According to r²SCAN+rVV10, the reaction Si-CH3 + H2S → Si-SH + CH4 of one molecule with one Si-CH3 bond in amorphous hydrogenated silicon carbonitride (a-SiCN:H) containing 39 at.% hydrogen (Si36N22C28H54 model) (at one 1.85 Å bond picked as typical, with the attacked Si bonded to 1 H, 2 N and 1 C, and the leaving C to 3 H and 1 Si at angles of 110°, 111° and 111° to the bond, with the molecule beside it, before it reacts) (remark: the glass is a bond-switching model) has a separation between the Si under attack and the departing C of 1.85 Å, a r(Si_attacked–S_molecule) of 4.38 Å, a S–H distance (S from the molecule, H the transferred atom) of 1.35 Å and a C(leaving)–H(transferred) distance of 3.38 Å.
According to r²SCAN+rVV10, the reaction Si-C + HF → Si-F + H-C of one molecule with one Si-C bond in H-free a-SiO_xC_y with 9 at.% C (cell composition Si42C10O64) (at one 2.05 Å bond picked for a low transition state, with the attacked Si bonded to 2 O and 2 C, and the leaving C to 4 Si at angles of 100°, 101° and 113° to the bond, with the molecule beside it, before it reacts) (remark: the glass is a bond-switching model) has a separation between the Si under attack and the departing C of 2.04 Å, a r(Si_attacked–F_molecule) of 3.90 Å, a F–H distance (F from the molecule, H the transferred atom) of 0.95 Å and a C(leaving)–H(transferred) distance of 4.41 Å.
At the r²SCAN+rVV10 level, the reaction Si-C + H2O → Si-OH + H-C of one molecule with one Si-C bond in non-crystalline SiC hydrogenated to 42 at.% H (cell formula Si40C44H60) (at one 1.92 Å bond picked for a low transition state, with the attacked Si bonded to 1 H and 3 C, and the leaving C to 4 Si at angles of 82°, 110° and 130° to the bond, with the molecule beside it, before it reacts) (remark: the glass is a bond-switching model) shows a separation between the Si under attack and the departing C of 1.92 Å, a r(Si_attacked–O_molecule) of 3.72 Å, an O–H distance (O from the molecule, H the transferred atom) of 0.97 Å and a C(leaving)–H(transferred) distance of 3.59 Å.